| Crystal | Space group | System | Theory | Remark | Result |
|---|---|---|---|---|---|
| In-Ga-Zn oxide (amorphous, 10:1:1 metal atomic ratio) | - | O atom (bonded to 3 In and 1 Ga; 3.01 Å from the defect) at interstitial H (charge -1; as a hydroxyl; nearest metals Ga at 2.4 Å, In at 2.6 Å, In at 2.7 Å, In at 2.7 Å and In at 3.2 Å) | r2SCAN | not checked against measurements; a learned potential made the glass; metals trap two of the electrons, and in HSE06 such forms are almost never as stable as charge +1; includes a lasting rearrangement of the glass; without the cell's charged background, about 0.2 eV higher per unit of positive charge; with the core hole its sign may differ | O 1s binding energy shift without final-state effects, relative to the O average in the defect-free film 0.37 eV; O 1s binding energy shift without final-state effects, relative to the same atom in the absence of the defect 0.24 eV |
| gaseous CoCp(C2Me2)⁺ | - | quartet, cation of: (2-butyne)(cyclopentadienyl)cobalt | B2GP-PLYP-D3(BJ)//ωB97X-D3(BJ) | the doublet is spin-contaminated, so the true gap may differ much | electronic energy of the doublet relative to the quartet 0.45 eV |
| dangling bond on an As atom bonded to two Ga and one As, near the interface of Al₂O₃ deposited on the As-terminated GaAs(001) surface | - | 1.2 Å into the GaAs from interface 1, the upper As-terminated (001) face of GaAs against Al2O3, total charge 0, reaction: among the atoms of As• + HCl, a step that breaks Cl-H and forms As-H | LC-ωPBE | one path at one site in one model; not checked against measurements | energy difference between final and initial states, E_f − E_i -2.17 eV |
| In-Ga-Zn oxide (amorphous, 3:1:2 metal atomic ratio) | - | O atom (bonded to 2 In and 2 Zn; 3.25 Å from the defect) at an O vacancy (charge 0; the missing O was bonded to 3 In and 1 Ga; nearest metals In at 1.5 Å, Ga at 1.8 Å, In at 2.3 Å, In at 2.4 Å and Zn at 3.0 Å) | r2SCAN | such values missed their lab check; a learned potential made the glass; it may ionize in a larger cell | ¹⁷O QCC (C_Q) 1.55 MHz; asymmetry η_Q of the quadrupole coupling tensor 0.86 |
| MgO | Fm-3m | Ni on Mg's site, in its lowest form at each charge | r2SCAN | the supercell may bias an open shell's anisotropy; not checked against measurements | minimum dE_f/dε over defect orientations for biaxial tensile strain in the (001) plane, q = -1, E_F at the VBM -105 meV/%; max. slope of formation energy vs. (001) biaxial tensile strain across orientational variants of the defect, q = -1, E_F = VBM -22 meV/%; minimum ∂E_form/∂ε over orientations, uniaxial tension along [110] with lateral relaxation, charge state -1, Fermi level at E_v -50 meV/%; max ∂E_form/∂ε for [110] uniaxial stress, tension positive, maximum taken over orientations, charge state q = -1, ε_F = VBM -11 meV/% |
| adsorbate-free Cu (111) facet | - | N atom (bonded to 2 C and Sb) of intact adsorbed Sb(NMe2)3, 1.14 nm⁻² coverage | PBEsol ΔSCF on r2SCAN+rVV10 geometries | its lab check passed, but had no case like this | N 1s core-level binding energy relative to E_F (calibrated against one experimental peak) 397.71 eV |
| amorphous In-Ga-Zn oxide (In:Ga:Zn = 1:3:2) | - | O atom (bonded to 1 In and 2 Ga; 2.86 Å from the defect) at interstitial H (charge -1; as a hydroxyl; nearest metals Ga at 2.4 Å, Ga at 2.7 Å, Ga at 2.7 Å, Zn at 2.7 Å and Zn at 2.7 Å) | HSE06 on r2SCAN geometries | such values missed their lab check; a learned potential made the glass; metals trap two of the electrons, and in HSE06 such forms are almost never as stable as charge +1; includes a lasting rearrangement of the glass | ¹⁷O QCC (C_Q) 6.23 MHz |
| GaF₃(011̄2) at its fivefold site | - | reaction Ga* + 3 F* + CO(g) → Ga vacancy + GaF3(CO)(g) at a top Ga atom (originally bonded to 5 F), A = 2.01 nm² per surface cell | r2SCAN+rVV10 | not checked against measurements | overall reaction energy, normalized per atom removed 4.14 eV |